Computed values

Task: estimate the r²SCAN+rVV10 result for the CH4/α-Al2O3(0001) adsorption system, bare surface (molecularly adsorbed at 0.73 per nm²).
Answer: ΔE_ads (negative means binding) -0.38 eV

Q: What does HSE06-D3//r²SCAN+rVV10 give for atomic N adsorbed on amorphous HfO2 with 6.7 F per nm² (coverage 0.84 per nm²) (remark: not checked against measurements; one small patch, and a learned potential made the glass; the surface is metastable, as it has a lower form; a bond of the surface opens)?
A: The ΔE_ads (negative means binding) is -1.71 eV and the ΔE_ads relative to ½ N2(g) is 3.20 eV.